| Compound | Symmetry | Case | Functional | Remark | Result |
|---|---|---|---|---|---|
| beta-silicon nitride | - | O(i), M_tot = 0 μ_B at q = 0, M_tot = 1 μ_B at q = -1 | r2SCAN meta-GGA | one charge is never the lowest (negative U); from an extrapolated curve; such values missed their lab check | relaxation energy in charge state 0, from the equilibrium geometry of charge state -1 2.26 eV; Huang–Rhys factor for lattice relaxation after the charge-state change -1 → 0, evaluated in charge state 0 25; relaxation energy in charge state -1, from the equilibrium geometry of charge state 0 3.65 eV; Huang–Rhys factor for lattice relaxation after the charge-state change 0 → -1, evaluated in charge state -1 65 |
| corundum (alumina) | - | Ru(Al), M_tot = 0 μ_B at q = -1, M_tot = 1 μ_B at q = -2 | HSE06 hybrid DFT | one charge is never the lowest (negative U) | (−/2−) CTL above the VBM 7.83 eV; (−/2−) CTL below the CBM 0.29 eV |
| reaction Co(tmeda)Cl* → CoCl* + tmeda* on Co/Si-terminated CoSi(100) precovered with 15.4 Si per nm² | - | 1.56 nm² cell, tmeda: tetramethylethylenediamine | RPBE//rev-vdW-DF2 | this method puts whole depositions too far uphill; the surface itself rearranges; an adsorbed state may be short-lived; the layer rearranges into a higher form than its reference, and a lower one may exist; the layer is metastable | reaction energy for separately adsorbed reactants and products 0.18 eV |
| Al(CH3)3(ads) on W(110) | - | - | rev-vdW-DF2 | some starts fell apart, so it may be short-lived | nearest-neighbour Al_ads–W_surf distance 2.70 Å; nearest-neighbour C_ads–W_surf distance 2.58 Å; longest aluminum-carbon bond length in the adsorbate 2.02 Å |
| single Mo adatom on suspended single-layer 1H-MoS2 containing one S vacancy in its upper face, at 2% biaxial tension | - | as-landed position, atom supplied from below | r2SCAN+rVV10 | - | Bader charge of Mo 0.92 e; Hirshfeld spin moment of Mo 3.66 Bohr magnetons; total magnetic moment 4 Bohr magnetons; shortest Mo–S distance d_min 2.42 Å; shortest Mo-Mo distance 2.90 Å |
| wurtzite Al0.67Sc0.33N with Ti on 18.8% of the cation sites and compensating vacancies on 6.25% of the cation sites | - | stress-free, one quasi-random Al20Sc16Ti9N48 cell | r2SCAN meta-GGA | not checked against measurements | unit-cell edge length a 3.420 Å; c lattice parameter 4.537 Å |
| amorphous oxide with a metal composition of In:Ga:Zn = 1:1:4 | - | Zn atom (bonded to 3 O; to 4 O without the defect; 3.81 Å from the defect) at an O vacancy holding one H (charge +1; as H on metal; the missing O was bonded to 1 In and 2 Zn; nearest metals Zn at 1.8 Å, In at 2.0 Å, Zn at 3.0 Å, Zn at 3.1 Å and Ga at 3.1 Å) | r2SCAN meta-GGA | not checked against measurements; a learned potential made the glass; without the cell's charged background, about 0.2 eV higher per unit of positive charge; with the core hole its sign may differ | initial-state Zn 1s binding energy relative to the average for zinc in the defect-free film 0.90 eV; defect-induced initial-state shift in the Zn 1s binding energy of the same atom 0.07 eV |
| surface reaction AlH(CH3)2F(ads) + TaF4(ads) → Al(CH3)2F(ads) + TaHF4(ads) on Al-terminated Al3Ta(110) | - | - | optB88-vdW//rev-vdW-DF2 | this method puts whole depositions too far uphill | reaction energy for separately adsorbed reactants and products 0.05 eV |
| monoclinic (P21/c) ZrO2 with Lu on 6.25% of the cation sites and Nb on 6.25% of the cation sites | - | stress-free, one quasi-random Zr28Lu2Nb2O64 cell | HSE06 on r2SCAN+rVV10 geometries | not checked against measurements | shift of the highest occupied level from its position in the polar Pca2_1 phase, using anion alignment -0.01 eV; E_CBM − E_CBM(polar Pca21 phase), aligned at the anions -0.10 eV |
| ZnInGaO4 | R3m | Hf on Zn's site, ordered model, charge +2, no free-carrier scattering, 1e20 defects/cm³, averaged over directions | PBEsol (partly with r2SCAN force constants) + T-matrix and Boltzmann transport | the same calculation in r2SCAN missed its lab check on dopants that give free carriers; the defect's scattering is probably a little low; the real, disordered material conducts heat much less well | κph at 300 K for a 20 nm phonon-boundary scattering length 4.67 W/(m K); κph at 300 K for a 100 nm phonon-boundary scattering length 7.67 W/(m K); κph at 300 K for a 1000 nm phonon-boundary scattering length 12.6 W/(m K) |
| Si nitride Si-N bond cleavage by H2PO4⁻ (Si(NHSiH3)2(OH)-NHSiH3 cluster, aqueous phase) | - | associative pathway, second alternative to the lowest one located, 3 additional explicit waters, etchant concentration 1 mol/L | LC-ωPBE-D3(BJ)/SMD//B3LYP-D4 | this method missed its lab check; ωB97M-V's Si-N barriers are far below those from measured etch rates | maximum Gibbs energy rise from the reactants or any minimum to a later transition state at 25 °C 65.4 kJ/mol |
| amorphous indium-zinc oxide (1:2 In:Zn) | - | In atom (bonded to 5 O; 3.56 Å from the defect) at interstitial H (charge -1; as a hydroxyl; nearest metals Zn at 2.3 Å, Zn at 2.6 Å, Zn at 2.6 Å, Zn at 2.6 Å and Zn at 2.7 Å) | r2SCAN meta-GGA | such values missed their lab check, which had only other elements; a learned potential made the glass; it may ionize in a larger cell; metals trap two of the electrons, and in HSE06 such forms are almost never as stable as charge +1; the sign means little, as η is near 1 | ¹¹⁵In nuclear quadrupole coupling constant (C_Q) 154 MHz; electric-field-gradient (EFG) asymmetry η 0.91 |
| stack of two antiparallel SnS2 monolayers slipping from the AbC AcB to the AbC BaC stacking sequence | - | biaxially strained by +4%, stacking written from the bottom layer up, anion sites capitalized | rev-vdW-DF2 | not checked against measurements; sensitive to the choice of valence shells | shear domain-wall energy per unit length in the FK model 0.754 eV/nm; tensile DW energy (FK model) 1.194 eV/nm; FK-model width of a tensile domain boundary 4.32 nm |
| Al2O3/SiO2 bilayer on (001) silicon | - | Al atom (bonded to 4 O at 1.69 to 1.81 Å; 1.0 Å into the amorphous SiO2 from the SiO2/Al2O3 interface nearest the channel's lower face) in a stack | HSE06 ΔSCF | atoms' shifts narrowly missed their lab check; one small model of the interface; the frozen core made Al's shifts 12% off in test molecules; includes this model's interface dipole | Al 2p binding energy shift relative to the average inside the amorphous Al2O3 -0.79 eV |
| α-quartz SiO2(0001), 9.7 geminal silanols/nm², after 0.7 OH/nm² were exchanged for F | - | reaction OH(surface) + 1/2 F2(g) → F(surface) + 1/2 O2(g) + 1/2 H2(g), 1.44 nm² surface cell | RPBE//r2SCAN+rVV10 | not checked against measurements | mean energy of reaction for building up this coverage from zero -0.53 eV |
| Cl-loss channel forming AlH2⁻ in DEA to gaseous AlH2Cl | - | - | r2SCAN-D4//ωB97X-D3(BJ) | not checked against measurements | thermodynamic energy threshold E_thr at 0 K 4.12 eV |
| gaseous bis(ethylcyclopentadienyl)magnesium (Mg(EtCp)2) | - | C atom (bonded to 3 H and C; one of 2 alike), isolated-molecule calculation | r2SCAN+rVV10 | - | bond distance R(C–H) 1.09 Å; interatomic distance between bonded C atoms 1.53 Å |
| (110) surface of fluorite CoSi2 with one F adatom per cell | - | simulation cell covering 120 Å² of surface | r2SCAN meta-GGA | the bare face reconstructs in this cell | d(Si–F), mean over bonds between added atoms and substrate 1.62 Å |
| W(110)/a-Al2O3/W(110) MIM structure with 6.2 added oxygen atoms per nm² | - | W atom (bonded to 2 O at 1.97 to 2.36 Å and 8 W at 2.71 to 3.27 Å; in the electrode's outer plane) in a stack | r2SCAN ΔSCF | atoms' shifts narrowly missed their lab check; one small model of the interface; the stack has a lower, rebuilt form | W 4f7/2 core-electron binding energy (CEBE) from the Fermi level, with one-line calibration to experiment 31.57 eV; W 4f core-level shift relative to the mean binding energy inside the electrode 0.46 eV |
| L12 Rh3Ta | - | - | LAK | not checked against measurements | G/A (ballistic) across (001) 0.748 ×10¹⁵ S/m²; G/A (ballistic) across (110) 0.721 ×10¹⁵ S/m²; G/A (ballistic) across (111) 0.734 ×10¹⁵ S/m²; orientation-averaged ballistic conductance per unit area 0.734 ×10¹⁵ S/m² |
| AlIr | Pm-3m | - | RPBE on rescaled r2SCAN geometries | not checked against measurements | bulk Sharvin conductance per unit area in the [010] direction at 300 K 0.345 ×10¹⁵ S/m² |
| one Cr atom on a perfect, vacancy-free 1T-ZrS2 ML sheet (freestanding) | - | as-landed position, N_sheet = 48 with PBC | r2SCAN+rVV10 | - | absolute HOMO level on the vacuum scale, atom side -5.10 eV; E_LUMO − E_vac (atom side) -4.98 eV |
| β-gallium oxide | C2/m | Hf(Ga), octahedral Ga site, +1 charge state, free-carrier scattering neglected, directionally averaged | PBEsol (partly with r2SCAN force constants) + T-matrix and Boltzmann transport | the same calculation in r2SCAN missed its lab check on dopants that give free carriers; the defect's scattering is probably a little low | number density of defects degrading the 300 K lattice thermal conductivity by 10% 3.1e+19 cm⁻³; number density of defects degrading the 300 K lattice thermal conductivity by 50% 7.1e+20 cm⁻³ |
| Sn-doped polar orthorhombic ZrO2 (Pca2₁) with Sn on 18.8% of cation sites | - | cell and ions relaxed to zero stress, single Zr26Sn6O64 SQS cell | DFT (PBEsol) | not checked against measurements; uncertain, as one strain is very soft | bulk modulus K (VRH) 147 GPa; shear modulus (Voigt–Reuss–Hill average) 89 GPa |
| dissociation of adsorbed Ru(C6H6) into Ru* and C6H6* on Ru(10-15) | - | - | rev-vdW-DF2 | this method puts whole depositions too far uphill | reaction energy for separately adsorbed reactants and products 0.19 eV |
| gas-phase reaction GaCl2(NCO) → GaCl2 + NCO | - | - | a collision-limit estimate on ωB97M-V//PBE0-D3(BJ) | not checked against measurements | log10(k∞,max/s⁻¹) at 200 °C -25.3; log10(k∞,max/s⁻¹) at 300 °C -17.6; log10(k∞,max/s⁻¹) at 400 °C -12.3 |
| CH3OH(a) → CH3(a) + OH(a) on chlorine-precovered rhodium (111) at 6.0 Cl nm⁻² | - | surface cell area 1.01 nm² | r2SCAN+rVV10//rev-vdW-DF2 | not checked against measurements; the slab's lower magnetic state isn't used | reaction energy for separately adsorbed reactants and products 0.29 eV |
| Si(001)-(2×1) with all other surface sites capped by H | - | reaction Si3H8(g) → SiH(SiH3)2* + H* (dissociative adsorption) at the two atoms of one dimer (bare Ge and bare Ge), 2.36 nm² surface cell | r2SCAN+rVV10 | - | new Si-Ge bond length in the product 2.39 Å; new H-Ge bond length in the product 1.54 Å |
| clean (110) surface of molybdenum | - | surface Mo atom (bonded to 10 Mo, and to Cl and Si of the adsorbate; 0.1 Å above the adsorbate-free surface's top heavy atom) beside intact adsorbed SiH2Cl2, adsorbate coverage of 0.89 per nm² | r2SCAN+rVV10 | at best metastable, as a reacted form is lower | smallest bonded Mo–Mo distance 2.69 Å; maximum Mo–Mo bond length 3.19 Å; bond length between surface Mo and adsorbate Cl 2.59 Å; bond length between surface Mo and adsorbate Si 2.86 Å |
| gas-phase reaction AlH2(OSiMe3) → AlH + SiMe3(OH) | - | - | r2SCAN-D4//PBE0-D3(BJ) | not checked against measurements | 298 K reaction enthalpy 295.8 kJ/mol |
| gas-phase dissociative ionization e⁻ + GaMe2(NHMe) → GaMe2 + NHMe⁺ (rearranged) + 2 e⁻ | - | - | CCSD(T)//ωB97X-D3(BJ) | not checked against measurements | thermodynamic energy threshold E_thr at 0 K 9.75 eV |
| the aqueous oxidation of the Si-H bond of SiH-H on an edge of a ten-atom cage cut from silicon and capped with H, as on a (100) face (a cluster model of silicon) by H2O2 | - | 3 further explicit waters, etchant at 1 mol/L, multistep oxidation | ωB97M-V/C-PCM//B3LYP-D4 | this method missed its lab check; in ωB97M-V/SMD it lies below a neighboring minimum, so is no barrier from that side | ΔG(separated reactants → TS1) for Si-O formation with 2 H transfers at 25 °C 109.5 kJ/mol |